First-principles data

[PBEsol+D3] CaPbF4 (P21/m): hole mass (harmonic mean over directions) = 2.683 m_e
[DFT (PBE)] beta-Sn: lattice constant a = 5.936 Å, lattice constant c = 3.199 Å, density = 6.995 g/cm³, mean distance to the nearest neighbour = 3.074 Å, mean distance from Sn to its 6 nearest neighbours = 3.116 Å [measured: a = 5.83, c = 3.18 Å (tetragonal, 298 K), density = 7.28 g/cm³ (white (β), 298 K)]
[DFT (PBEsol)] Ti2GaAl (Pmmm), (110) surface, 6.9 Å film: density of states within about 0.2 eV of the Fermi level = 1.156 states/eV per atom
[DFT (PBE)] TiCrP(10-10) slab (P-62m), d_slab = 5.5 Å (remark: doubtful): calculated band gap = 0.00 eV
[DFT (r2SCAN)] Pt2Si3(0001) slab (P63/mmc), d_slab = 18.1 Å: work function = 4.28 eV
[DFT (PBEsol)] HfZr3N4 (C2/m), neutral vacancy on the Zr sublattice (site 1 of 3), 32-atom host supercell, chemical potentials taken from the elemental phases: defect formation energy = 3.09 eV
[DFT (PBEsol)] HgFeAl4S8 (F-43m), neutral vacancy on the Al sublattice, 28-atom simulation cell: mean outward shift of the defect site's first shell of neighbours = 0.048 Å, largest shift of a host atom = 0.159 Å
[DFT (PBEsol)] ZnWO4 (P2/c): energy of formation = -2.00 eV per atom [measured: formation enthalpy = -293 kcal/mol (298 K)]
[DFT (PBEsol)] MgHgSeTe(11-20) slab (P3m1), d_slab = 4.4 Å: surface energy = 0.21 J/m²
[PET-OMat-S (machine-learned potential)] Ag3Rh (Pm-3m): volume = 16.8 Å³ per atom
[DFT (PBE)] Hf2CN (P4/mmm), (110) surface, 6.8 Å film: density of states within about 0.2 eV of the Fermi level = 0.254 states/eV per atom
[DFT (PBEsol)] TaRu2Al (P4/mmm), Ag substituting for Ru, 1 in 16 (remark: doubtful: the average over energy may be far from the value at the Fermi level itself, and can even change the other way): density of states within about 0.4 eV of the Fermi level = 0.324 states/eV per atom
[DFT (PBEsol)] Cs4CdAsP (R3m), Bi-for-Cd substitution, 1 out of 4: substitution energy = 0.57 eV
[DFT (LDA)] α-SnO (P4/nmm), F substituting for O, 1 in 16: density of states within about 0.4 eV of the Fermi level = 0.068 states/eV per atom
[Stillinger-Weber (force field)] Cd5SSe4 (Imm2): volume = 27.1 Å³ per atom
[DFT (PBE)] Rb2Hf2O5 (P4/mmm), neutral vacancy on the O sublattice (6-fold site), 36-atom simulation cell: calculated widest gap near the Fermi level = 1.338 eV, calculated gap between filled and empty levels = 1.338 eV
[DFT (LDA)] HfSnSe2Te2 (Pm): volume = 27.7 Å³ per atom
[PBE+D3(BJ)] Si3GeO8 (C2): calculated widest gap near the Fermi level = 4.650 eV, calculated gap between filled and empty levels = 4.650 eV
[DFT (PBE)] CdHgSSe(11-20) slab (P3m1), d_slab = 6.3 Å (remark: doubtful: it includes the strain energy of another functional's geometry): surface energy = 0.19 J/m²
[MS2] BN, neutral vacancy on the B sublattice in a sheet, 32-atom simulation cell: electron affinity = 5.80 eV
[DFT (PBEsol)] Zn6S4SeTe (P3m1), Bi substituting for Te, 1 in 4 (remark: doubtful: the moment doesn't fit the electron count, so bands are partly filled on this k-mesh): net spin moment of the cell = 0.612 μB, largest spin moment on one atom = 0.163 μB
[DFT (r2SCAN)] LaNiBN(001) slab (P4/nmm), d_slab = 7.4 Å: calculated band gap = 0.00 eV [measured: bulk LaNiBN (P4/nmm): band gap = 0 eV (a metal, no gap)]
[DFT (PBEsol)] CsO3Cl(100) slab (Pmn21), d_slab = 13.1 Å: electron affinity = 1.01 eV
[LAK] Mg2SnSiN4 (Pc): calculated band gap = 3.20 eV
[DFT (PBE)] GeSi2N4 (Cc), Al-for-Ge substitution, 1 out of 4 (remark: doubtful): net spin moment of the cell = 0.388 μB, largest spin moment on one atom = 0.072 μB
[DFT (PBEsol)] SnGe4S7Se3, sheet (remark: doubtful): electron affinity = 5.70 eV
[DFT (r2SCAN)] hexagonal diamond Si (P63/mmc), neutral H interstitial, 36-atom cell: calculated gap between filled and empty levels = 0.000 eV
[LAK] CdTe(110) slab, d_slab = 9.3 Å (remark: doubtful: it includes the strain energy of another functional's geometry): surface energy = 0.28 J/m²
[PET-OMat-S (machine-learned potential)] TaGe2(0001) slab (P6222), d_slab = 11.2 Å: surface energy = 1.48 J/m²
[PBE+D3(BJ)] HfTaSn2S8 (P2/m): mean spacing of the layers = 5.731 Å
[PET-MAD-S 1.6 (machine-learned potential)] Ge5STe4 (Cm): shear modulus (Hill average) = 21.42 GPa, Young's modulus (Hill average) = 51.89 GPa, Poisson's ratio (Hill average) = 0.212, longitudinal speed of sound in a polycrystal = 3.224 km/s, transverse speed of sound in a polycrystal = 1.950 km/s, elastic Debye temperature = 214.7 K
[HSE06@PBE] SiGe(100) slab (Pmma), H-terminated 15.8 Å slab: calculated band gap = 1.37 eV [measured: Si0.5Ge0.5 (alloy, amorphous): optical gap = 1.45 eV (film, hydrogenated a-Si,Ge:H, about 50 at.% Ge, glow discharge, Tauc plot)]